Calculated properties

amorphous Si46N32C26H28 (SiCN:H, [H] = 21 at.%), reaction Si-N + HF → Si-F + H-N of one molecule with one Si-N bond, attack at Si bearing 2 N and 2 C, one 1.73 Å bond chosen as representative, leaving N attached to 3 Si with its other bonds 121° and 122° from it / r2SCAN on r2SCAN+rVV10 geometries (remark: barely checked against measurements; the glass is a bond-switching model; this glass's gap and easiest reactions may be those of defects; probably about 0.2 eV too low, to judge by coupled cluster on molecules; the highest of 2 saddles; the attacked bond doesn't fully break) / transition-state energy (relative to the free gas and the empty glass) 1.25 eV / activation barrier (from the molecule's lowest state beside the bond) 1.48 eV
monoclinic ZrO2, O_i, charge +1, spin 1/2, about C1 symmetry, nucleus: Zr with 7 O at 2.07 to 2.27 Å, 3.25 Å from the atom with the most spin / r2SCAN on HSE06 geometries (remark: this charge is never the stable one) / quadrupole coupling eQVzz/h of ⁹¹Zr -14.3 MHz / net spin on the atom (in its Voronoi cell) -0.002 electrons
Al3Nb [I4/mmm], Co_Al, Al site (2b) in the TiAl3-type structure / DFT-r2SCAN / relaxation volume (256-site supercell) -1.5 Å³ / distance from the defect atom to the nearest Nb atom 2.72 Å / Bader charge of the Co defect atom -0.56 e / local magnetic moment of the Co defect atom along the cell's 1.85 μB
the reaction N2H4* → 2 NH2* on Mo(110) precovered with 6.2 Br per nm², 1.12 nm² cell / r2SCAN+rVV10//rev-vdW-DF2 (remark: the same calculation in rev-vdW-DF2 missed its lab check on clean surfaces' barriers; any barrier to entering the layer is left out) / energy of the transition state relative to the gas-phase reactant -0.96 eV
a 6-atom Ir cluster on bare α-Al2O3(0001), lowest form found, unreacted with the surface / r2SCAN+rVV10 (remark: this method missed its lab check) / binding energy per atom against isolated adatoms (positive if bound) 2.76 eV / energy per atom relative to the bulk metal 2.61 eV / binding energy per atom against free atoms (positive if bound) 4.97 eV / energy to split into adsorbed clusters of 4 and 2 atoms 3.82 eV / energy to split into adsorbed clusters of 3 and 3 atoms 4.29 eV
adsorbed SiCl on the Ni/Si-terminated (111) surface of NiSi, simulation cell of 1.16 nm² in the surface plane / rev-vdW-DF2 (remark: the surface itself rearranges; at best metastable in rev-vdW-DF2) / work function (11.2 per nm²) 5.41 eV / mean Bader charge per adsorbate (11.2 per nm²) 0.06 e
BH3(ads) on Si0.5Ge0.5(100)-(2×1)-H, with two H per dimer, one on each atom, adsorbed as the whole molecule, 0.82 per square nanometre / r2SCAN+rVV10 (remark: one random arrangement of the alloy) / net Bader charge on the adsorbate -0.04 e / vacuum level shift on adsorption 0.23 eV
the gas-phase dissociation Se(SMe)2⁻ → Se(SMe) + SMe⁻ / ωB97M-V//ωB97X-D3(BJ) (remark: not checked against measurements) / dissociation energy at 0 K 1.01 eV
Ge(100)-(2×1), with one OH and one H on each dimer, and every OH on the same side of the row, band of the O-H stretch of OH bonded to Ge and Hf (one mode per cell) at the reacting site after the step O-H* + HfCl4 → O-HfCl3* + HCl, 1.3 nm² cell / r2SCAN+rVV10 (remark: the product may have lower forms) / mean length of the stretching bonds 0.972 Å / Cartesian force constant between the bond's two atoms (along the bond) 44.9 eV/Å²
amorphous Si3N4 with 4.3 NH2 and 4.3 NH per nm², reaction [C4H10O3Si]H* + HfCp(NMe2)3 → [C4H10O3Si]Hf(C5H5)(NMe2)2* + HNMe2 (HfCp(NMe2)3 = (cyclopentadienyl)tris(dimethylamido)hafnium) at a full inhibitor layer of butyltrihydroxysilane (bound by Si(nBu)(OH)3 + NH2* → SiC4H11O3* + NH3; 3.4 per nm²), 1.16 nm² cell, gas at 10 Pa / transition-state theory on ωB97M-V//r2SCAN+rVV10 (remark: not checked against measurements; an unconfirmed saddle; its edge-sharing tetrahedra may be unusually reactive; one patch of a glass that a learned potential made; the slab has a lower form; with estimated vibrations) / Arrhenius activation energy of the reaction from the adsorbed state (250 °C) 0.52 eV / log10 of the rate constant of the reaction from the adsorbed state in s⁻¹ (250 °C) 4.0 / log10 of the reverse rate constant in s⁻¹ (250 °C) 6.8 / log10 of the reaction probability per collision (250 °C) -7.6
a-HfF4, reaction Hf(NH3)* + NH3(g) → Hf(NH3)2* at a top Hf atom (originally bonded to 6 F), lateral cell area of 1.39 nm² / HSE06-D3(BJ)//r2SCAN+rVV10 (remark: not checked against measurements; one site of one small amorphous model) / reaction energy of the ligand's uptake -1.08 eV
monoclinic HfO2, C_O–N_O pair, charge 0, spin 1/2, on the O site with 4 Hf at a mean 2.20 Å and the O site with 3 Hf at a mean 2.08 Å, about C1 symmetry, nucleus: N with 1 C at 1.46 Å and 4 Hf at 2.09 to 2.55 Å, part of the defect, 1.46 Å from the atom with the most spin / DFT-HSE06 (remark: this charge is never the stable one) / principal ¹⁴N hyperfine value (smallest in size) -4.54 MHz / principal ¹⁴N hyperfine value (middle in size) -4.63 MHz / principal ¹⁴N hyperfine value (largest in size) 18.5 MHz / core-polarization part of the isotropic ¹⁴N hyperfine coupling -7.17 MHz
Hf(OtBu)4 adsorbed on hydroxylated anatase TiO2(001), with 4.7 terminal OH per nm², coverage 0.39 per nm², reacted: HfC16H37O4 (with H from the surface, on O) / HSE06-D3//r2SCAN+rVV10 (remark: not checked against measurements; the real surface's reconstruction is left out; other products may be lower) / reactive adsorption energy from the gas (negative if exothermic) -1.81 eV
clean a-InGaZnO4 slab, C atom (bonded to H and 2 C; one of 3 alike) of intact adsorbed pyridine, θ = 0.86 nm⁻² / HSE06 ΔSCF on r2SCAN+rVV10 geometries (remark: its lab check passed, but had no case like this; one small patch, and a learned potential made the glass) / core-level C 1s binding energy (from the vacuum level of the adsorbate-free surface, calibrated to one measured line) 291.56 eV
Ti(NMe2)4 adsorbed on bare Ni(111), adsorbed as the whole molecule, 1.20 per square nanometre / vdW-DF2 / shortest bond from adsorbate Ti to surface Ni 2.78 Å
pristine TiN(100), reaction AlMe2(OiPr) → C5H12AlO* + H* (by C-H scission, with the H going to the surface's N; AlMe2(OiPr) = isopropoxodimethylaluminium), lateral cell area: 1.16 nm² / optB88-vdW//r2SCAN+rVV10 (remark: r2SCAN+rVV10 missed its lab check on barriers) / activation barrier (from the adsorbed state) 1.47 eV / transition-state energy (relative to the separated reactants) -1.18 eV
GaN (space group P63mc) with 2.08% Zn occupancy of the Ga sites (9.2×10²⁰ Zn atoms per cm³), periodically repeated neutral dopants, lattice constants fixed at the undoped r2SCAN values, no SOC / HSE06 on r2SCAN geometries (remark: not checked against measurements) / shift of the valence band edge on doping (aligned at the host's cores) 0.156 eV / spectral weight kept by the valence band edge 90 % / share of the valence band edge on Zn 3.2 % / shift of the conduction band edge on doping (aligned at the host's cores) 0.055 eV / spectral weight kept by the conduction band edge 100 % / share of the conduction band edge on Zn 0.5 %
the gas-phase dissociative electron attachment e⁻ + HfF4(OMe2) → HfF3(OMe2)⁻ + F / ωB97M-V//ωB97X-D3(BJ) (remark: not checked against measurements) / thermochemical threshold energy at 0 K 6.44 eV
iridium (211) surface with adsorbed AlF, simulation cell of 1.09 nm² in the surface plane / optB88-vdW//rev-vdW-DF2 (remark: not checked against measurements) / mean adsorption energy per adsorbate (negative if bound) (0.9 per nm²) -3.96 eV / mean adsorption energy per adsorbate (negative if bound) (5.5 per nm²) -4.08 eV / mean adsorption energy per adsorbate (negative if bound) (6.4 per nm²) -3.97 eV / mean adsorption energy per adsorbate (negative if bound) (11.0 per nm²) -3.76 eV / mean adsorption energy per adsorbate (negative if bound) (11.9 per nm²) -3.64 eV / mean adsorption energy per adsorbate (negative if bound) (12.8 per nm²) -3.53 eV
antipolar o-ZrO2 (Pbca) with Si substituted at 6.25% of the cation sites, epitaxially strained to the (001) plane of the polar phase at +1% biaxial strain, in its own lowest-energy orientation, single Zr30Si2O64 SQS / r2SCAN+rVV10 (remark: not checked against measurements) / calculated band gap (counting any defect levels) 3.99 eV
interstitial oxygen in the asymmetric Σ75 52.2° grain boundary (3 -4 0)/(2 -11 10) of body-centred cubic tungsten, site ranked 3 of 117 by stability with a machine-learned interatomic potential (1 = most stable), 0.66 solute atoms/nm² / LAK + Landauer transport (remark: the same calculation in r2SCAN missed its lab check on pure metals' clean boundaries) / specific resistance added to the clean boundary's -0.052 fΩ m² / specific resistance 1.95 fΩ m² / mean electron reflection probability (incident from the (3 -4 0) grain) 58.2 % / mean electron reflection probability (incident from the (2 -11 10) grain) 57.9 % / Landauer conductance per area 0.2972 ×10¹⁵ S/m²
Br* on Al-terminated γ-TiAl(110) / detailed balance with unit sticking on r2SCAN+rVV10//rev-vdW-DF2 (remark: the same calculation in rev-vdW-DF2 missed its lab check on binding energies; the slab's lower magnetic state isn't used) / log10 of the desorption rate constant in s⁻¹ (200 °C) -19.4 / log10 of the desorption rate constant in s⁻¹ (300 °C) -13.6 / log10 of the desorption rate constant in s⁻¹ (400 °C) -9.5
adsorbate-free TiN(100) paired with non-crystalline SiO2 bearing 4.1 OH per square nanometre, initial uptake of bis(ethylbenzene)molybdenum after the inhibitor (dimethylamino)trimethylsilane (100 Pa; a full layer wherever it stays), P_prec = 10 Pa / transition-state theory on r2SCAN+rVV10 (no better than guessing on published processes) (remark: this method missed its lab check on sticking probabilities; first steps on ideal surfaces, not a film's selectivity; one patch of a glass that a learned potential made; the limits are for a further step that takes 1 s or no time; the slab has a lower form; this approach missed its lab check on selectivity; uptake on SiO2 is rough; uptake on TiN(100) may be too high) / lower limit of log10 of the uptake rate on TiN(100) over that on SiO2 (150 °C) 36.8 / lower limit of log10 of the uptake rate on TiN(100) over that on SiO2 (250 °C) 29.8 / upper limit of log10 of the uptake rate on TiN(100) over that on SiO2 (150 °C) 49.5 / upper limit of log10 of the uptake rate on TiN(100) over that on SiO2 (250 °C) 39.4
an O vacancy near the interface of amorphous Al2O3 on β-Ga2O3(-201), 5.0 Å into the amorphous Al2O3 from interface 1, total charge 0, reaction: the O vacancy + H2 → 2 H on its cations / r2SCAN+rVV10 (remark: one path at one site in one model; not checked against measurements) / energy of the final state relative to the neutral site alone and H2 in the gas -0.41 eV